Calculated properties

| Crystal | Space group | Case | Method | Remark | Result |
|---|---|---|---|---|---|
| hydroxylated (-111) face of monoclinic-phase HfO2 bearing 2.3 terminal and 2.3 bridging OH groups per square nanometer | - | surface O atom (bonded to Hf, and to Hf of the adsorbate; level with the adsorbate-free surface's top heavy atom) beside the adsorbed product of the step O-H* + O-Hf(OtBu)3* → (O)2Hf(OtBu)2* + tBuOH (earlier: Hf(OtBu)4 binds at O-H and loses OtBu as tBuOH), 0.76 nm⁻² coverage | r²SCAN on r²SCAN+rVV10 geometries | the product may have lower forms | O Bader charge (ground state) -1.22 e; Q_Bader of O (final state, incl. core-hole charge) -0.73 e |
| the gas-phase dissociative ionization e⁻ + Co(acac)(C2H4) → Co(acac) + C2H4⁺ + 2 e⁻ | - | acac: acetylacetonato | PBE0-D3(BJ)//ωB97X-D3(BJ) | not checked against measurements | thermochemical threshold at 0 K 11.99 eV |
| CHNH(ads) on RuAl(110) with Al/Ru termination | - | - | optB88-vdW//rev-vdW-DF2 | the same calculation in rev-vdW-DF2 missed its lab check | formation energy w.r.t. CH4(g) + NH3(g) + H2(g) 0.62 eV |
| rutile titanium dioxide | No. 136 | Co incorporated on the Ti sublattice, charge -1, spin 2, about D2h symmetry, nucleus: O with 3 Ti at 1.94 to 1.99 Å, 4.5 Å from the atom with the most spin, mean of 2 alike | HSE06 hybrid DFT | the ground state is unsure; the sign means little, as η is near 1 | eQV_zz/h at the ¹⁷O nucleus 1.75 MHz; quadrupole asymmetry parameter 0.92 |
| clean Si(100)-p(2×2) buckled-dimer surface after addition of 6.8 HCl per nm² | - | recoil ejection of Cl from the surface, Cl knocked outward at 0° to the surface normal, no atom higher, 1 Cl-Si bond to the substrate, 1.18 nm² supercell at 0 K | r2SCAN meta-GGA | this method missed its lab check on differences between elements' cohesive energies | unrelaxed binding energy of Cl (cost of removal as a neutral atom, all atoms fixed) 4.43 eV |
| thermal ALD of Ir on Ir(100) using IrF6 and N2H4 | - | doses: 10 Pa for 2 s then 100 Pa for 10 s, with 5 s purges | a mean-field microkinetic model on rev-vdW-DF2 (worse than guessing on published processes) | this model missed its lab check; whether it grows is reversed if a metal atom can join or leave the film with one halogen; no growth of Ir; that may be false, as this functional puts deposition too far uphill | net number of Ir atoms deposited per unit area per cycle at 100 °C 0.00 atoms/nm²; net number of Ir atoms deposited per unit area per cycle at 200 °C 0.00 atoms/nm²; net number of Ir atoms deposited per unit area per cycle at 300 °C 0.00 atoms/nm² |
| [Bi(SO4)(OH)(H2O)5] in water | - | distorted pentagonal bipyramidal, singlet, ligand bound by 1 sulfuryl O; ligand, in any protonation state: sulfate | ωB97M-V/SMD//B3LYP-D4 with no outer waters | - | highest occupied orbital eigenvalue ε_H -9.977 eV; lowest unoccupied molecular orbital (LUMO) energy (state may be diffuse) 0.615 eV; implicit solvation energy -323.9 kJ/mol; electric dipole moment 25.10 D |
| SiH3N(CH3)2 on Ni-terminated δ-Ni2Si(100) (b < a < c setting) with 5.7 Cl nm⁻² preadsorbed | - | cell cross-section 1.05 nm^2 | RPBE//rev-vdW-DF2 | the same calculation in rev-vdW-DF2 missed its lab check on clean surfaces; the layer rearranges into a higher form than its reference, and a lower one may exist; it may split as it lands; an adsorbed state may be short-lived | E_ads − E_ads(clean surface), positive if weaker 0.60 eV |